DFT results

MgNi₂O₄ in I4₁/amd; r2SCAN+U; magnetisation μ0M 0.33 T
EuZnAsH in P3m1; DFT-r2SCAN; magnetisation μ0M 1.16 T
Co₂Ni₃Pd in R3̄m; DFT-r2SCAN; magnetisation μ0M 1.11 T; spin polarization P at the Fermi energy -69 %
LiNp₅S₈ in P1; DFT-r2SCAN; magnetisation μ0M 0.76 T
NbV3Se2S6 in Pmm2; r2SCAN+rVV10; magnetisation μ0M 0.001 T; spin polarization P at the Fermi energy 64 %
Fe5Cr(PO4)6 in R3; r2SCAN+U; magnetisation μ0M 0.055 T
ScMoFe₄ in F4̄3m; DFT-r2SCAN; magnetisation μ0M 1.17 T; spin polarization P at the Fermi energy 43 %
MnCo2AuN in P4/mmm; DFT-r2SCAN; magnetisation μ0M 1.37 T; spin polarization P at the Fermi energy -56 %
YTiCo11 in Imm2; DFT-r2SCAN; magnetisation μ0M 1.26 T; spin polarization P at the Fermi energy -39 % [expt.: YTiCo11 (ThMn12 type, I4/mmm): saturation magnetisation = 0.93 T (298 K, spontaneous polarisation Js)]
PdGeSbO6 in C2/c; DFT-r2SCAN; magnetisation μ0M 0.12 T
CoNi₆Pt in P6̄m2; DFT-r2SCAN; magnetisation μ0M 0.88 T; spin polarization P at the Fermi energy -80 %
C26H22MnN12 in P-1; r2SCAN+rVV10; magnetisation μ0M 0.094 T
CsRuP₂O₇ in C2; DFT-r2SCAN; magnetisation μ0M 0.061 T
Rb₂PaWO₆ in Fm3̄m; DFT-r2SCAN; magnetisation μ0M 0.080 T; spin polarization P at the Fermi energy 100 %
MnCo₅ in C2/m; DFT-r2SCAN; magnetisation μ0M 2.20 T; spin polarization P at the Fermi energy -63 %
Ca2NiMnO6 in P312; r2SCAN+U; magnetisation μ0M 0.28 T
Eu₂RhH₇ in C2/c; DFT-r2SCAN; magnetisation μ0M 1.46 T; spin polarization P at the Fermi energy 100 %
Rb4NaPu3O12 in Im-3m; DFT-r2SCAN; magnetisation μ0M 0.11 T
AmPO₄ monazite; DFT-r2SCAN; magnetisation μ0M 0.95 T
CsNaAgF₆ in C2; DFT-r2SCAN; magnetisation μ0M 0.064 T
MnAgAu₂ in P4/mmm; DFT-r2SCAN; magnetisation μ0M 0.75 T; spin polarization P at the Fermi energy -13 %
Cs3Na2ScF9 in P-3m1; DFT-r2SCAN; magnetisation μ0M 0.045 T; spin polarization P at the Fermi energy -100 %
RaSr3Pd2O4F4 in P4mm; DFT-r2SCAN; magnetisation μ0M 0.009 T; spin polarization P at the Fermi energy -59 %
PuBrCl2 in Cc; r2SCAN+U; magnetisation μ0M 0.42 T